1. Ag<sub>2</sub>Au<sub>2</sub>Ca<sub>2</sub>SiGe<sub>3</sub> in C2: r2SCAN mean distance from Ge to its 5 nearest neighbours 2.589 Å, mean distance from Si to its 5 nearest neighbours 2.503 Å
2. Cd<sub>2</sub>TlPd<sub>6</sub>Pt<sub>3</sub> in C2/m: r2SCAN density of states within about 0.4 eV of the Fermi level 0.759 states/eV per atom, highest zone-centre vibration of the computed cell 191.2 cm⁻¹
3. GaB2N2P in I-4m2: PBEsol (remark: doubtful) mean electronic relative permittivity 7.635, long-wavelength refractive index (mean over directions) 2.763
4. PbNa<sub>2</sub>GeTe<sub>2</sub>Se<sub>2</sub> in Fmm2: PBEsol shear modulus (Hill average) 7.78 GPa, Young's modulus (Hill average) 21.17 GPa, highest zone-centre vibration of the computed cell 257.8 cm⁻¹, energy of mixing from Na2PbGeSe4 and Na2PbGeTe4 in the Cm structure 2.569 meV/atom, Poisson's ratio (Hill average) 0.360, longitudinal speed of sound in a polycrystal 2.509 km/s